With r2SCAN-D4//ωB97X-D3(BJ), we obtain for gaseous OsS (name: osmium monosulfide) (remark: not checked against measurements; includes a large, rough spin-orbit shift) a vertical EA of 2.51 eV, an adiabatic electron affinity E_ea of 2.53 eV and a vertical detachment energy (VDE) of the anion of 2.54 eV.
Calculations on heavily Ge-doped 4H-SiC (P6_3mc) with 2.78% substitution on the C sublattice (1.3×10²¹ cm⁻³) (ordered array of neutral impurities on quasi-cubic (k) sites, 4 nearest-neighbor Si, pure host's r2SCAN lattice, local symmetry 3m, spin-orbit coupling neglected) with LAK on r2SCAN geometries (remark: not checked against measurements; another form is close in energy, and other methods may prefer it; the valence band edge is ill-defined) yield a computed mean energy of the Ge p level in the gap (above the valence band edge) of 0.24 eV, a computed bottom of the Ge p level in the gap (above the valence band edge) of -0.40 eV, a computed top of the Ge p level in the gap (above the valence band edge) of 0.72 eV, an occupation of the in-gap Ge p state of 100 % and a share on Ge of the Ge p level in the gap of 27 %.
With transition-state theory on HSE06-D3(BJ)//r2SCAN+rVV10, we obtain for the reaction C6H6N* + H* → aniline at a full inhibitor layer of aniline (bound by aniline + OH* → C6H6N* + H2O; 2.7 per nm²) on Mo native oxide, modeled as a-MoO3 with 4.1 OH/nm² (simulation cell cross-section 1.46 nm²) (remark: r2SCAN+rVV10 missed its lab check on layers' densities and losses; from a constrained structure, not a true saddle; one patch of a glass that a learned potential made; with estimated vibrations) an Arrhenius parameter E_a for the forward rate constant at 250 °C of 0.92 eV and a log10 of the forward rate coefficient in s⁻¹ at 250 °C of 4.6.
Calculations on an N atom (in AlClH2N; bonded to 2 H and Al; accepting an H bond from N, donating an H bond to N) of the adsorbed product of the step N-AlMeCl* + NH3 → N-AlCl(NH2)* + CH4 (earlier: AlMe2Cl monomer binds at N-H and loses Me as CH4) on β-Si3N4(0001) with 6.0 NH2 and 6.0 NH per nm² (coverage 0.67 per nm²) with PBEsol ΔSCF on r2SCAN+rVV10 geometries (remark: not checked against measurements; the product may have lower forms) yield an E_B(N 1s) − E_B(N 1s of N bonded to 3 H in gas-phase NH3) of -4.48 eV.
With r2SCAN+rVV10 on rescaled rev-vdW-DF2 geometries, we obtain for the Ge_Al defect 4.2 Å beneath the Al/Ru-terminated (110) surface of RuAl (remark: the same calculation in rev-vdW-DF2 missed its lab check on pure metals; the slab may have a lower magnetic state) a substitution energy of Ge for Al relative to bulk Ge and bulk Al of 0.47 eV.
Calculations on an H atom (neighbours In at 1.88 Å (which has 6 O), In at 1.91 Å (5 O); nearest O at 2.29 and 2.41 Å) at interstitial H (charge -1; as H on metal; nearest metals In at 1.9 Å, In at 1.9 Å, In at 2.5 Å, In at 2.8 Å and Zn at 3.3 Å) in amorphous In-Ga-Zn oxide (In:Ga:Zn = 5:1:3) with r2SCAN meta-GGA (remark: such values missed their lab check, which had only other elements; a learned potential made the glass; usually not the lowest form at this charge) yield an electric quadrupole coupling constant C_Q of the ²H nucleus of 0.043 MHz and a quadrupole asymmetry parameter η of 0.55.
With DFT-LDA, we obtain for a bilayer of α-In2Se3-type In2S3 (fourfold side down) on α-In2Se3-type In2S3 (fourfold side up) midway between AcBbA BcCaB and AcBbA CaAbC stacking (sites lettered from the bottom, anions in capitals, in an applied vertical field D/ε0, positive upward, atoms held fixed) (remark: not checked against measurements) an energy relative to AcBbA BcCaB stacking at 2 V/nm of 20.64 meV per unit cell.
Calculations on the etch step (*Ge)3GeH + HCl(g) → (*Ge)3GeCl + H2(g) (HCl replacing H) on Ge(111) with a single hydrogen atom chemisorbed on each first-layer germanium atom (supercell cross-section 1.25 nm²) with r2SCAN+rVV10 (remark: not checked against measurements) yield a pre-reaction adsorption energy (negative = favorable) of -0.13 eV, an E_rxn (non-interacting products minus non-interacting reactants) of -0.74 eV, a reaction energy ΔE_r (free reactants to adsorbed products, desorption excluded) of -0.77 eV and an E_des of the gaseous product of 0.03 eV.
Calculations on the reaction B-N + HF → B-F + H-N of one molecule with one B-N bond in amorphous sp²-bonded BN (at one 1.51 Å bond picked for a low product, with the attacked B bonded to 3 N, and the leaving N to 3 B at angles of 105° and 135° to the bond) with PBE0-D3(BJ) on r2SCAN+rVV10 geometries (remark: the glass is a bond-switching model) yield a computed Γ-point band gap of the cell before the molecule is introduced of 4.25 eV.
With PBEsol ΔSCF on r2SCAN+rVV10 geometries, we obtain for a C atom (in C7H5CoO2; bonded to O and Co) of reacted CoCp(CO)2 (inserted into a surface Si-O bond) on dried amorphous SiO2, with strained, exposed Si and 1.4 free OH per nm² (coverage 0.69 per nm²) (remark: not checked against measurements; one small patch, and a learned potential made the glass; the surface is metastable, as it has a lower form; other products may be lower; less sure, as electrons probably drifted into a level that the hole pulls down) a core-level C 1s binding-energy shift (relative to C bonded to O and Co in gaseous CoCp(CO)2) of 0.39 eV.
With CCSD(T)//ωB97X-D3(BJ), we obtain for electron-impact cracking of ZnCl(OH) gas to ZnCl⁺ + OH + 2e⁻ (remark: not checked against measurements) a minimum energy thermochemically required for the reaction at 0 K of 13.16 eV.
With HSE06 on r2SCAN geometries, we obtain for an O atom (bonded to 2 In and 1 Ga; 3.36 Å from the defect) at an O vacancy holding two H (charge 0; as two H on metals; the missing O was bonded to 2 In and 2 Zn; nearest metals In at 2.0 Å, Zn at 2.2 Å, In at 2.3 Å, Zn at 2.5 Å and Zn at 3.5 Å) in InGaZnO4 in a low-density amorphous state at 5.53 g/cm³ (remark: such values missed their lab check; a learned potential made the glass) a nuclear quadrupole coupling constant C_Q of ¹⁷O of 4.07 MHz.
With r2SCAN ΔSCF on r2SCAN+rVV10 geometries, we obtain for a surface Hf atom (bonded to 6 O, and to Cl of the adsorbate; 1.4 Å below the adsorbate-free surface's top heavy atom; one of 4 alike) beside intact adsorbed ZrCl4 on bare monoclinic HfO2(-111) (coverage 0.76 per nm²) (remark: its lab check passed, but had no case like this; partly dissociated, with a bond stretched by over 18%; less sure for a transition metal in a compound) a Hf 4f7/2 BE shift from the substrate signal of 0.04 eV, an initial-state part of BE(Hf 4f7/2) − BE(substrate Hf 4f7/2) of 0.01 eV and a relaxation contribution to the Hf 4f7/2 chemical shift with respect to the substrate peak of 0.03 eV.
With harmonic transition-state theory on optB88-vdW//rev-vdW-DF2, we obtain for the conversion of surface-bound Al(CH3)3 and MoO2Cl2 into surface-bound Al(CH3)3Cl and MoO2Cl on Mo(110) (remark: the same calculation in rev-vdW-DF2 missed its lab check on barriers; only an estimate, as no saddle converged) a log10 of the forward rate coefficient in s⁻¹ per surface site at 200 °C, for unit coverages of the reactants of 3.2, a log10 of the forward rate coefficient in s⁻¹ per surface site at 300 °C, for unit coverages of the reactants of 4.9 and a log10 of the forward rate coefficient in s⁻¹ per surface site at 400 °C, for unit coverages of the reactants of 6.1.
With RPBE on rescaled r2SCAN geometries, we obtain for S trapped at a vacancy of Sc in Al3Sc (Pm-3m) (remark: not checked against measurements) a base-10 logarithm of the number of vacancies per host atom needed to bind half of the sulfur atoms at 100 °C of -23.4, a base-10 logarithm of the number of vacancies per host atom needed to bind half of the sulfur atoms at 400 °C of -13.1 and a base-10 logarithm of the number of vacancies per host atom needed to bind half of the sulfur atoms at 800 °C of -8.3.
Calculations on aqueous Ge–H oxidation of germanium, modeled as a GeH(GeH3)2-H cluster, with H2SO5 as the oxidant (3 extra explicit H2O, preassociated etchant at 1 mol/L, concerted oxidation) with ωB97M-V/SMD//B3LYP-D4 (remark: this method missed its lab check; B3LYP-D4 and ωB97M-V disagree, so the saddle may be misplaced; probably too high, as this functional overestimates saddles with a long O-O bond; ωB97M-V's barriers for Ge and SiGe are far above those from measured etch rates) yield a Δ‡G at 25 °C (greatest increase from the reactants or any preceding local minimum) of 123.0 kJ mol⁻¹ and a log10(k_Eyring/s⁻¹) per bond at 25 °C with 1 mol/L pre-associated etchant of -8.8.